Calculated properties

Ni (I4/mmm) was studied in r²SCAN, where its CIELAB lightness L* equals 85, its a* (CIELAB colour) equals 2, its CIELAB b* equals -3 and its colour coordinate C* (CIELAB) equals 3.
LiMo2O5(AsO4) (Pmmn) was studied in r²SCAN, where its electron band mass equals 2.10 m_0.
Within r²SCAN, cubic perovskite AgMgF3 is found to have a computed electronic band gap of 2.70 eV.
Ag2PbCuBr6 (P1) was studied in r²SCAN+U+rVV10, where its formation energy equals -0.57 eV atom⁻¹.
Within r²SCAN+U, Ce2Br5 (P21/m) is found to have a C11 of 28.3 GPa, a C12 of 14.7 GPa, a C13 of 13.7 GPa, a C22 of 46.3 GPa, a C23 of 16.8 GPa and a C33 of 38.5 GPa.
Within r²SCAN, Y2Rh4Pt2B (I4/mmm) is found to have a bulk modulus B of 192 GPa.
ScPtCuAl (F-43m) was studied in r²SCAN, where its ħω_p equals 5.34 eV, its root mean square (RMS) electron velocity on the Fermi surface equals 6.24 ×10⁵ m/s and its ρλ equals 11.1 ×10⁻¹⁶ Ω m².
Within r²SCAN, HfIrCu4 (F-43m) is found to have a g(E_F) of 0.86 per eV per atom.
LaBiIn2Te4 (P2/m) was studied in r²SCAN+rVV10, where its bulk/shear modulus ratio equals 1.74, its speed of sound (longitudinal) equals 2.92 km s⁻¹, its speed of sound (transverse waves) equals 1.67 km s⁻¹, its average sound velocity equals 1.85 km s⁻¹, its Debye temperature θ_D equals 169 K and its theoretical minimum κ_L equals 0.33 W m⁻¹ K⁻¹.
Rh3Pt4Zn2 (C2/m) was studied in r²SCAN, where its main component V_zz of the EFG tensor at Zn equals -0.49 ×10²¹ V/m², its EFG asymmetry (Zn) equals 0.08, its abs(C_Q) for Zn equals 1.46 MHz and its highest ν_NQR(Zn) equals 0.436 MHz.
Within r²SCAN+rVV10, In2SnSbTe4 (P2/m) is found to have a ħω_p of 3.87 eV, a root mean square (RMS) electron velocity on the Fermi surface of 6.88 ×10⁵ m/s, a ρλ of 24.0 ×10⁻¹⁶ Ω m², a minimum plasma frequency of 3.80 eV, a ħω_p (max) of 3.96 eV and a product of resistivity and electron mean free path along the most favourable axis of 23.3 ×10⁻¹⁶ Ω m².
Ru4Al3Si (P4/mmm) was studied in r²SCAN, where its CIELAB lightness L* equals 58, its a* (CIELAB colour) equals 6, its CIELAB b* equals -14 and its colour coordinate C* (CIELAB) equals 15.
Within r²SCAN, LuAlSi (Cmcm) is found to have a main component V_zz of the EFG tensor at Lu of -1.52 ×10²¹ V/m², an EFG asymmetry (Lu) of 0.62, an abs(C_Q) for Lu of 129 MHz, a highest ν_NQR(Lu) of 26.5 MHz, a main component V_zz of the EFG tensor at Al of -1.65 ×10²¹ V/m² and an EFG asymmetry (Al) of 0.37.
MnPt4 (I4/m) was studied in r²SCAN (remark: metallic, and in good metals electrons carry most of the heat), where its bulk/shear modulus ratio equals 3.09, its speed of sound (longitudinal) equals 4.21 km s⁻¹, its speed of sound (transverse waves) equals 2.00 km s⁻¹, its average sound velocity equals 2.25 km s⁻¹, its Debye temperature θ_D equals 271 K and its theoretical minimum κ_L equals 0.75 W m⁻¹ K⁻¹.
Nb2V2C3 (C2/m) was studied in r²SCAN, where its bulk modulus B equals 235 GPa.
Ce2RhIr (P21/m) was studied in r²SCAN, where its absorption cross section per unit volume of a small sphere in water from 400 to 700 nm equals 9.4 μm²/μm³ and its absorption cross section per unit volume of a small sphere in water from 700 to 1350 nm equals 4.1 μm²/μm³.
Within r²SCAN, MgMnB14 (Imma) is found to have a computed electronic band gap of 0.08 eV.
Within r²SCAN, Nb2Mo3 (I4/mmm) is found to have an absorption cross section per unit volume of a small sphere in water from 400 to 700 nm of 10 μm²/μm³ and an absorption cross section per unit volume of a small sphere in water from 700 to 1350 nm of 3.7 μm²/μm³.
Mg4MnPt15 (P4/mmm) was studied in r²SCAN, where its distance between the nearest manganese and platinum atoms equals 2.76 Å, its nearest-neighbour spacing d(Pt–Pt) equals 2.76 Å and its distance between the nearest magnesium and platinum atoms equals 2.77 Å.
K2HfTeO6 (Fm-3m) was studied in r²SCAN, where its bulk modulus B equals 175 GPa.
Within r²SCAN+rVV10, CsYbS2 (P63/mmc) is found to have a bulk/shear modulus ratio of 1.72, a speed of sound (longitudinal) of 3.82 km s⁻¹, a speed of sound (transverse waves) of 2.19 km s⁻¹, an average sound velocity of 2.43 km s⁻¹, a Debye temperature θ_D of 239 K and a theoretical minimum κ_L of 0.50 W m⁻¹ K⁻¹.
Within r²SCAN+rVV10, MgHf4Te8 (R-3m) is found to have an average partial charge on magnesium by Bader partitioning of 1.64 e, an average partial charge on hafnium by Bader partitioning of 1.75 e and an average partial charge on tellurium by Bader partitioning of -1.08 e.
RhPd14Ga (Amm2) was studied in r²SCAN, where its formation energy equals -0.09 eV atom⁻¹.
CaEu2I6 (P-31m) was studied in r²SCAN+rVV10, where its atomic volume equals 42.8 A^3/atom.
Ba2Au3Ga4Si (P-4m2) was studied in r²SCAN, where its gallium 4p occupation number per atom equals 2.4, its E_F-referenced center of mass of the occupied Ga 4p partial DOS equals -3.01 eV, its silicon 3p occupation number per atom equals 2.9 and its E_F-referenced center of mass of the occupied Si 3p partial DOS equals -3.20 eV.
Hf2TiC2 (C2/m) was studied in r²SCAN, where its hafnium 5d occupation number per atom equals 2.9, its titanium 3d occupation number per atom equals 2.7, its E_F-referenced center of mass of the occupied Ti 3d partial DOS equals -2.03 eV, its carbon 2p occupation number per atom equals 3.4 and its E_F-referenced center of mass of the occupied C 2p partial DOS equals -3.26 eV.
SbAsP2 (Cm) was studied in r²SCAN+rVV10 shifted to the HSE06 gap, where its computed blueshift of the absorption onset from the bandgap equals 0.08 eV, its absorption threshold for vertical transitions at α = 10 μm⁻¹ equals 1.27 eV, its 589 nm absorption coefficient due to k-conserving transitions equals 26 per μm and its ideal solar cell efficiency for a 0.5 μm thick absorber with direct absorption only equals 10.3 %.
Within HSE06, KCaBeF5 (C2/c) is found to have a computed minimum direct band gap of 9.14 eV and a computed band gap with SOC of 9.10 eV.
NaIn2GaF6 (Fm-3m) was studied in r²SCAN, where its r2SCAN band gap before spin-orbit correction equals 3.47 eV.
Within r²SCAN, Zr4FeCu3 (P4/mmm) is found to have a shear modulus G of 37.0 GPa, a Young's modulus of elasticity of 101 GPa, a Poisson's coefficient ν of 0.36, a crystallographic density D_x of 7.39 g/cm³, a bulk modulus (K) of 123 GPa and an A_U of 0.04.
Within r²SCAN, KCa2TcN4 (Pmn21) is found to have a potassium 3p occupation number per atom of 6.0, a barycentre of the filled part of the K 3p band referenced to the valence band edge E_v of -13.03 eV, a technetium 4d occupation number per atom of 4.5, a barycentre of the filled part of the Tc 4d band referenced to the valence band edge E_v of -3.82 eV, a nitrogen 2p occupation number per atom of 4.3 and a barycentre of the filled part of the N 2p band referenced to the valence band edge E_v of -1.65 eV.
Hg5CrO6 (C2/c) was studied in r²SCAN+U shifted to the HSE06 gap, where its zero-frequency electronic refractive index equals 2.43, its high-frequency dielectric constant ε_∞ equals 5.90, its RI at 589 nm equals 2.68, its double refraction at long wavelengths equals 0.300, its optical anisotropy Δn (589 nm) equals 0.443 and its absorption threshold for vertical transitions at α = 1 μm⁻¹ equals 2.40 eV.